First-principles data

LDA predicts that MgCdSeTe [P4/mmm, #123] has a formation energy from the elements of -0.66 eV/atom.

PBE+D3(BJ) gives tin platinum sulfide (SnPtS$_4$) [P2/m, #10] ((001) plane strained biaxially by -2%) a longest S–neighbour distance in the first coordination sphere of 2.567 Å and a lattice strain perpendicular to the (001) planes of 0.905 %.

MACE-MPA-0 (machine-learned potential) predicts that gold bismuth telluride (AuBiTe$_2$) [P3m1, #156] has a mean atomic volume of 38.0 Å³/atom.

GFN1-xTB (tight binding) gives GeSi$_5$C$_6$ [P3m1, #156] (at the lattice parameters of SnSi$_5$C$_6$) an effective mass of electrons of 0.65 m_e.

PBE gives zirconium ruthenium carbide (ZrRuC) [P-62m, #189] an average DOS within approximately ±0.2 eV of the Fermi level of 0.506 states/eV per atom, a polycrystalline shear modulus in the Voigt-Reuss-Hill approximation of 122.7 GPa, a Young's modulus E in the Hill approximation of 315.9 GPa, an elastic constant C$_{11}$ of 405.1 GPa, an elastic constant C$_{12}$ of 159.7 GPa and an elastic constant C$_{13}$ of 179.6 GPa.

PBE predicts that strontium hafnium zirconium oxide (Sr$_2$HfZrO$_6$) [P4/m, #83] has a reciprocal of the direction-averaged inverse hole effective mass of 1.276 m_e.

PET-OMAD-S (machine-learned potential) gives Ti4NbN5 [R-3m] a lowest zone-center optical phonon frequency (negative if imaginary) of 121.9 cm-1.

SevenNet-0 (machine-learned potential) gives Cd3Mg3S5Se [Pmm2] a lowest zone-center optical phonon frequency (negative if imaginary) of 45.41 cm-1.